First-principles data

Within scalar-relativistic PBE0, the isolated neutral Cd–Au diatomic system (lowest electronic state obtained, classical binary collision, repulsive part of the potential only, energy in the centre-of-mass frame) (remark: not checked against measurements) is found to have a momentum-transfer cross section (at 100 eV) of 5.73 Å², a momentum-transfer cross section (at 300 eV) of 3.74 Å², a momentum-transfer cross section (at 1000 eV) of 2.14 Å² and a momentum-transfer cross section (at 3000 eV) of 1.21 Å².